With r2SCAN+D3(BJ)-ATM, we obtain for C5H4Cl2OS2 in No. 15 a calculated Eg (direct) of 3.221 eV.